With GGA-PBEsol, we obtain for RuAsO4 (I41md) a DOS near EF (about ±0.4 eV) of 0.394 states/eV per atom.

Calculations on RhZrMg2 (110) (P4mm) (film 4.6 angstroms in thickness) with PET-MAD-S 1.6 (machine-learned potential) yield a surface formation energy of 1.22 J/m².

Calculations on the neutral Ta vacancy in TiTa3Mg4N8 (R-3m) (32-atom supercell, referenced to the pure elements) with HSE06 (remark: doubtful: it includes the strain energy of another functional's geometry) yield an energy of formation of 4.17 eV.

Calculations on Al substituting for Co in C15 Co2Ti (Fd-3m) (1 of 16 replaced) with PBEsol+DMFT yield a max. long-lived d moment (PM state) of 0.262 Bohr magnetons and a maximum instantaneous local moment of a d shell of 1.639 Bohr magnetons.

With r²SCAN, we obtain for a neutral N vacancy (site 1 of 2) in Zr4AlN3 (P63/mmc) (48-atom cell) a DOS near EF (about ±0.4 eV) of 0.294 states/eV per atom.

With r2SCAN-L, we obtain for MgPd3Cu2 (P-3m1) (remark: doubtful: it includes the strain energy of another functional's geometry) a formation enthalpy of -0.36 eV/atom.

Calculations on Ta substituting for Zn in wurtzite ZnSe (Ta doping level: 6.25%) with r2SCAN+rVV10 yield a total magnetization of the cell of 2.929 Bohr magnetons and a largest local magnetic moment (spin contribution) of 1.511 Bohr magnetons.

With HSEsol, we obtain for YHBrI (R3m) a calculated Eg (direct) of 4.258 eV.

Calculations on SnPb4SSe4 (100) (I4/m) (film 4.8 angstroms in thickness) with EV93 yield an ionization energy of 3.94 eV.

With GGA-PBEsol, we obtain for ZnRh2Y2 (Immm) a formation enthalpy of -0.75 eV/atom.

Calculations on Al3Fe2Si (Fd-3m) with LDA yield a DOS near EF (about ±0.4 eV) of 0.582 states/eV per atom.

With OFR2, we obtain for Y2Zr2N3 (C2/m) (remark: doubtful: it includes the strain energy of another functional's geometry) a formation enthalpy of -1.72 eV/atom.